First-principles data

Q: What does HSE06 give for Be4Te3Se [Amm2]?
A: The first-shell Be bond distance (max.) is 2.506 Å.

Task: estimate the r2SCAN result for orthorhombic BeSiN2 [Pna21] (at 2.5 GPa).
Answer: first-shell Be bond distance (max.) 1.772 Å and volumetric strain -1.034 %